harmonic transition-state theory on rev-vdW-DF2 predicts that the reaction Ir(MeCp)(chd)* → Ir(chd)* + (MeCp)* on Ir(211) precovered with 7.7 O per nm² (1.82 nm² cell, chd: 1,3-cyclohexadiene) (remark: this method missed its lab check on clean surfaces' barriers; an adsorbate's ring lies on the surface, and has nearly left its metal; an adsorbed state may be short-lived; may be too fast, as any rise to the separated fragments isn't counted) has a base-10 logarithm of the forward reaction rate constant in s⁻¹ at 200 °C of 12.3, a base-10 logarithm of the forward reaction rate constant in s⁻¹ at 300 °C of 12.3 and a base-10 logarithm of the forward reaction rate constant in s⁻¹ at 400 °C of 12.3.